| Compound | Symmetry | System | Theory | Remark | Result |
|---|---|---|---|---|---|
| D019 Ti$_3$Sn | - | Sn-site Pt (PtSn), with 8.33% platinum | r2SCAN meta-GGA | doubtful: the average over energy may be far from the value at the Fermi level itself, and can even change the other way | N(E) within ~0.4 eV of E$_F$ 1.099 states/eV per atom |
| intermetallic RuInSn | P4/mbm | - | r2SCAN meta-GGA | - | N(E) within ~0.4 eV of E$_F$ 0.529 states/eV per atom |
| δ′-Ti$_2$N | - | Ti-site W (WTi), 1/20 substitution | r²SCAN-L | - | N(E) within ~0.4 eV of E$_F$ 0.522 states/eV per atom |
| intermetallic TiRhAl$_5$ | P4/mmm | neutral Ti vacancy (VTi), supercell size: 28 atoms | HSE06 hybrid DFT | - | N(E) within ~0.4 eV of E$_F$ 0.280 states/eV per atom |
| NiPt3Ag2Cu2Al8 | Fmm2 | - | r2SCAN meta-GGA | - | N(E) within ~0.4 eV of E$_F$ 0.280 states/eV per atom; ΔE$_{mix}$ vs. Pmm2 Pt$_2$AgCuAl$_4$ and Pmm2 Ni$_2$AgCuAl$_4$ 11.23 meV per atom |
| intermetallic Y$_5$Sn$_3$ | P6$_3$/mcm | - | HSEsol | - | N(E) within ~0.4 eV of E$_F$ 0.465 states/eV per atom |
| TiTaRu4Al2 | P4/mmm | neutral Ti vacancy, 32-atom cell | DFT-LDA | - | N(E) within ~0.4 eV of E$_F$ 0.665 states/eV per atom |
| hexagonal CeCo₃B₂ | P6/mmm, #191 | - | N12 | - | N(E) within ~0.4 eV of E$_F$ 0.944 states/eV per atom |
| calcium platinum palladium boride (Ca$_3$Pt$_6$PdB$_2$) | C2/m | - | HSE06 hybrid DFT | - | N(E) within ~0.4 eV of E$_F$ 0.189 states/eV per atom |
| zirconium tungsten molybdenum nitride (ZrW$_2$MoN$_2$) | P4mm | - | v2-sregTM | - | N(E) within ~0.4 eV of E$_F$ 0.600 states/eV per atom |
| TaPt4Zn3 | P4/mmm | - | HISS | - | N(E) within ~0.4 eV of E$_F$ 0.242 states/eV per atom |
| strontium copper aluminum germanide (Sr$_2$Cu$_4$AlGe$_3$) | C222 | Cu-site Ni (NiCu) (site 3 of 3), 1/12 substitution | HSE12 | - | N(E) within ~0.4 eV of E$_F$ 0.328 states/eV per atom |
| intermetallic TaW$_7$ | Pm$\bar{3}$ | W-site Mn (MnW) (14-fold site), with 1.79% manganese | DFT (PBEsol) | doubtful | N(E) within ~0.4 eV of E$_F$ 0.505 states/eV per atom |
| Nb5V3C3N5 | P3m1 | Hf substituting for Nb (site 1 of 5), 5% Hf | MS-PBEl | - | N(E) within ~0.4 eV of E$_F$ 0.523 states/eV per atom |
| intermetallic Sr$_5$Ag$_2$In | Fmmm | neutral In-on-Ag antisite (InAg) (site 2 of 2), supercell size: 32 atoms | r²SCAN+SOC | doubtful: a label or description may not fit the structure that was computed | N(E) within ~0.4 eV of E$_F$ 0.754 states/eV per atom |
| intermetallic TaNb$_2$WCo$_{12}$ | P3m1 | - | HSE06 hybrid DFT | - | N(E) within ~0.4 eV of E$_F$ 0.436 states/eV per atom |
| Y$_8$SiBi$_3$Te$_4$ | R$\bar{3}$m | neutral Y-on-Te antisite (YTe) (site 1 of 2), supercell size: 32 atoms | r2SCAN meta-GGA | - | N(E) within ~0.4 eV of E$_F$ 0.456 states/eV per atom |
| calcium titanium antimonide (CaTiSb$_2$) | R3m | - | DFT (PBEsol) | - | N(E) within ~0.4 eV of E$_F$ 0.516 states/eV per atom |
| zirconium palladium platinum germanide (Zr$_4$PdPt$_3$Ge$_4$) | Pm | - | DFT (PBEsol) | - | N(E) within ~0.4 eV of E$_F$ 0.292 states/eV per atom; ΔE$_{mix}$ vs. Pnma ZrPtGe and Pnma ZrPdGe -2.672 meV per atom |
| magnesium iron bismuth oxide (MgFeBi$_2$O$_6$) | R3 | - | r²SCAN+rVV10 | - | N(E) within ~0.4 eV of E$_F$ 0.228 states/eV per atom; spin polarization around the Fermi energy 98.66 %; largest atomic spin magnetic moment 3.347 μ_B |
| WC-type NbN | - | Nb-site Au (AuNb), 1/27 substitution | AM05 | doubtful: the average over energy may be far from the value at the Fermi level itself, and can even change the other way | N(E) within ~0.4 eV of E$_F$ 0.150 states/eV per atom |
| Sn5Se5S | C2/m | - | DFT (PBEsol) | - | N(E) within ~0.4 eV of E$_F$ 0.411 states/eV per atom |
| PdNb$_2$Te$_5$Se | Cm | - | HISS | - | N(E) within ~0.4 eV of E$_F$ 0.158 states/eV per atom |
| intermetallic Ba$_4$Ca$_5$ | I4/mmm | neutral Ca vacancy (VCa) (next to 6 Ba and 6 Ca), supercell size: 27 atoms | r2SCAN meta-GGA | - | N(E) within ~0.4 eV of E$_F$ 1.429 states/eV per atom |
| intermetallic Pt$_4$Cu$_3$ | R3 | - | BEEF-vdW | - | N(E) within ~0.4 eV of E$_F$ 0.782 states/eV per atom |
| In$_3$Au$_2$SbP$_4$ | Cm | - | r2SCAN meta-GGA | - | N(E) within ~0.4 eV of E$_F$ 0.433 states/eV per atom |
| intermetallic MnCuGa | P6$_3$/mmc | Cu-site Au (AuCu), 1/12 substitution | DFT (PBEsol) | - | N(E) within ~0.4 eV of E$_F$ 0.579 states/eV per atom; spin polarization around the Fermi energy -31.54 %; total magnetic moment per cell 34.71 μ_B; largest atomic spin magnetic moment 2.990 μ_B |
| yttrium gold aluminum silicide (Y$_3$AuAl$_3$Si$_2$) | P31m | neutral native Si interstitial (Si$_{i}$), supercell size: 27 atoms | r²SCAN+SOC | - | N(E) within ~0.4 eV of E$_F$ 0.383 states/eV per atom |
| hafnium zirconium nickel arsenide (Hf$_2$Zr$_2$Ni$_3$As$_8$) | P$\bar{4}$m2 | As-site Pb (PbAs) (site 4 of 4), with 12.5% lead | r2SCAN meta-GGA | - | N(E) within ~0.4 eV of E$_F$ 0.485 states/eV per atom |
| intermetallic Ru$_4$Rh$_5$ | I4/mmm | neutral O in an interstitial position (O$_{i}$), supercell size: 27 atoms | HSE06 hybrid DFT | - | N(E) within ~0.4 eV of E$_F$ 0.652 states/eV per atom |
| europium copper zinc phosphide (Eu$_3$Cu$_2$Zn$_2$P$_4$) | P$\bar{3}$m1 | neutral Eu vacancy (VEu) (next to 3 Cu, 6 P and 3 Zn), supercell size: 33 atoms | HSE12s | - | N(E) within ~0.4 eV of E$_F$ 0.241 states/eV per atom; spin polarization around the Fermi energy 45.85 %; total magnetic moment per cell 54.97 μ_B; largest atomic spin magnetic moment 6.930 μ_B |
| Ta2NiAl3 | R-3m | - | DFT (PBEsol) | - | N(E) within ~0.4 eV of E$_F$ 0.560 states/eV per atom |